Crystal  Symmetry  Functional  Result
Cl6 Li1 Rb2 Sc1  Fm3̄m  r2SCAN + spin-orbit coupling  energy separation between the VBM and the split-off band 0.066 eV; spin splitting of the valence band 0.00 meV; VB spin-splitting coefficient α 0.00 eV Å; conduction-band split-off energy 0.020 eV; conduction band spin-splitting energy 0.00 meV
La1 Na4 Sc3 Se8  R3̄m  r2SCAN + spin-orbit coupling  energy separation between the VBM and the split-off band 0.39 eV; spin splitting of the valence band 0.00 meV; VB spin-splitting coefficient α 0.00 eV Å; conduction band spin-splitting energy 0.00 meV; conduction band spin splitting parameter αc 0.00 eV Å
Bi1 Ir1 Ti1  F4̄3m  r2SCAN + spin-orbit coupling  energy separation between the VBM and the split-off band 0.54 eV; spin splitting of the valence band 0.00 meV; conduction band spin-splitting energy 0.00 meV
ordered Ge₀.₇₅Si₀.₂₅  P4̄m2  r2SCAN + spin-orbit coupling  energy separation between the VBM and the split-off band 0.24 eV; spin splitting of the valence band 0.00 meV; conduction band spin-splitting energy 0.00 meV; conduction band spin splitting parameter αc 0.07 eV Å
SrCaTeSe  R3m  r2SCAN + spin-orbit coupling  energy separation between the VBM and the split-off band 0.70 eV; spin splitting of the valence band 0.00 meV; conduction band spin-splitting energy 0.00 meV
Na3As  Fm-3m  r2SCAN + spin-orbit coupling  energy separation between the VBM and the split-off band 0.23 eV; spin splitting of the valence band 0.00 meV; VB spin-splitting coefficient α 0.00 eV Å; conduction band spin-splitting energy 0.00 meV; conduction band spin splitting parameter αc 0.00 eV Å
CaY2Se4  Imma  r2SCAN + spin-orbit coupling  energy separation between the VBM and the split-off band 0.40 eV; spin splitting of the valence band 0.00 meV; VB spin-splitting coefficient α 0.00 eV Å; conduction band spin-splitting energy 0.00 meV; conduction band spin splitting parameter αc 0.00 eV Å
cubic CaSiO3 perovskite  Pm-3m  r2SCAN + spin-orbit coupling  energy separation between the VBM and the split-off band 0.020 eV; spin splitting of the valence band 0.00 meV; VB spin-splitting coefficient α 0.00 eV Å; conduction band spin-splitting energy 0.00 meV; conduction band spin splitting parameter αc 0.00 eV Å
chalcopyrite CdSiSb₂  -  r2SCAN + spin-orbit coupling  energy separation between the VBM and the split-off band 0.64 eV; spin splitting of the valence band 12 meV; VB spin-splitting coefficient α 0.57 eV Å; conduction band spin-splitting energy 0.00 meV
Na3 Sc1 Se6 Y2  C2/m  r2SCAN + spin-orbit coupling  energy separation between the VBM and the split-off band 0.41 eV; spin splitting of the valence band 0.00 meV; VB spin-splitting coefficient α 0.00 eV Å; conduction band spin-splitting energy 0.00 meV; conduction band spin splitting parameter αc 0.00 eV Å
Cs2KIrO6  Fm-3m  r2SCAN + spin-orbit coupling  energy separation between the VBM and the split-off band 0.018 eV; spin splitting of the valence band 0.00 meV; VB spin-splitting coefficient α 0.00 eV Å; conduction band spin-splitting energy 0.00 meV; conduction band spin splitting parameter αc 0.00 eV Å
Ac1 Rb1 Se2  R3̄m  r2SCAN + spin-orbit coupling  energy separation between the VBM and the split-off band 0.43 eV; spin splitting of the valence band 0.00 meV; VB spin-splitting coefficient α 0.00 eV Å; conduction band spin-splitting energy 0.00 meV; conduction band spin splitting parameter αc 0.00 eV Å
Ga2 Se1 Si1  I4̄2d  r2SCAN + spin-orbit coupling  energy separation between the VBM and the split-off band 0.19 eV; spin splitting of the valence band 0.00 meV; conduction band spin-splitting energy 18 meV
defect stannite ZnIn2Se4  I-42m  r2SCAN + spin-orbit coupling  energy separation between the VBM and the split-off band 0.37 eV; spin splitting of the valence band 0.00 meV; VB spin-splitting coefficient α 0.05 eV Å; conduction band spin-splitting energy 0.00 meV; conduction band spin splitting parameter αc 0.06 eV Å
Sr2MgAs2  Cmc21  r2SCAN + spin-orbit coupling  energy separation between the VBM and the split-off band 0.21 eV; spin splitting of the valence band 17 meV; VB spin-splitting coefficient α 0.43 eV Å; conduction band spin-splitting energy 0.00 meV
Au1 Ga2 Li1 Se4  I4̄  r2SCAN + spin-orbit coupling  energy separation between the VBM and the split-off band 0.10 eV; spin splitting of the valence band 6 meV; VB spin-splitting coefficient α 0.18 eV Å; conduction band spin-splitting energy 0.00 meV; conduction band spin splitting parameter αc 0.26 eV Å
Ag1 Cs1 Mg1 Te2  I4̄m2  r2SCAN + spin-orbit coupling  energy separation between the VBM and the split-off band 0.62 eV; spin splitting of the valence band 0.00 meV; conduction band spin-splitting energy 0.00 meV
wurtz-kesterite Li₂ZnSnSe₄  -  r2SCAN + spin-orbit coupling  energy separation between the VBM and the split-off band 0.38 eV; spin splitting of the valence band 0.00 meV; VB spin-splitting coefficient α 0.12 eV Å; conduction band spin-splitting energy 0.00 meV
Li1 Mg1 Na1 Si1  F4̄3m  r2SCAN + spin-orbit coupling  energy separation between the VBM and the split-off band 0.031 eV; spin splitting of the valence band 0.00 meV; conduction band spin-splitting energy 0.00 meV
Ca2 Na3 Nb1 S6  C2/m  r2SCAN + spin-orbit coupling  energy separation between the VBM and the split-off band 0.10 eV; spin splitting of the valence band 0.00 meV; VB spin-splitting coefficient α 0.00 eV Å; conduction band spin-splitting energy 0.00 meV; conduction band spin splitting parameter αc 0.00 eV Å
NaBaIrF6  P312  r2SCAN + spin-orbit coupling  energy separation between the VBM and the split-off band 0.76 eV; spin splitting of the valence band 47 meV; conduction band spin-splitting energy 41 meV
ordered Mg₀.₅Zn₀.₅Te  P4̄m2  r2SCAN + spin-orbit coupling  energy separation between the VBM and the split-off band 0.84 eV; spin splitting of the valence band 0.00 meV; conduction band spin-splitting energy 0.00 meV; conduction band spin splitting parameter αc 0.10 eV Å
C₂₄H₃₄Cl₂N₄NiO₄P₂S₄  P1̄  r2SCAN + spin-orbit coupling  energy separation between the VBM and the split-off band 0.17 eV; spin splitting of the valence band 0.00 meV; VB spin-splitting coefficient α 0.00 eV Å; conduction band spin-splitting energy 0.00 meV; conduction band spin splitting parameter αc 0.00 eV Å
Mg2HgCdSe4  I-42m  r2SCAN + spin-orbit coupling  energy separation between the VBM and the split-off band 0.34 eV; spin splitting of the valence band 1 meV; VB spin-splitting coefficient α 0.10 eV Å; conduction band spin-splitting energy 0.00 meV
As3 Ca3 Y1  P2₁3  r2SCAN + spin-orbit coupling  energy separation between the VBM and the split-off band 0.25 eV; spin splitting of the valence band 0.00 meV; conduction band spin-splitting energy 5 meV
cubic potassium antimonide  -  r2SCAN + spin-orbit coupling  energy separation between the VBM and the split-off band 0.44 eV; spin splitting of the valence band 0.00 meV; VB spin-splitting coefficient α 0.00 eV Å; conduction band spin-splitting energy 0.00 meV; conduction band spin splitting parameter αc 0.00 eV Å
Ca7 Cl12 Se1  R3̄  r2SCAN + spin-orbit coupling  energy separation between the VBM and the split-off band 0.26 eV; spin splitting of the valence band 0.00 meV; VB spin-splitting coefficient α 0.00 eV Å; conduction band spin-splitting energy 0.00 meV; conduction band spin splitting parameter αc 0.00 eV Å
Ag1 La1 S2 Se1 Sr1  Cmcm  r2SCAN + spin-orbit coupling  energy separation between the VBM and the split-off band 0.12 eV; spin splitting of the valence band 0.00 meV; VB spin-splitting coefficient α 0.00 eV Å; conduction band spin-splitting energy 0.00 meV; conduction band spin splitting parameter αc 0.00 eV Å
C₃₂H₂₂F₂N₆NiS₄  P1̄  r2SCAN + spin-orbit coupling  energy separation between the VBM and the split-off band 0.16 eV; spin splitting of the valence band 0.00 meV; VB spin-splitting coefficient α 0.00 eV Å; conduction band spin-splitting energy 0.00 meV; conduction band spin splitting parameter αc 0.00 eV Å
La1 Rb1 S1 Se1  R3m  r2SCAN + spin-orbit coupling  energy separation between the VBM and the split-off band 0.27 eV; spin splitting of the valence band 0.00 meV; conduction band spin-splitting energy 0.00 meV
In2 Se6 Zn3  R3  r2SCAN + spin-orbit coupling  energy separation between the VBM and the split-off band 0.35 eV; spin splitting of the valence band 6 meV; VB spin-splitting coefficient α 0.21 eV Å; conduction band spin-splitting energy 0.00 meV
NaYSe2  R-3m  r2SCAN + spin-orbit coupling  energy separation between the VBM and the split-off band 0.41 eV; spin splitting of the valence band 0.00 meV; VB spin-splitting coefficient α 0.00 eV Å; conduction band spin-splitting energy 0.00 meV; conduction band spin splitting parameter αc 0.00 eV Å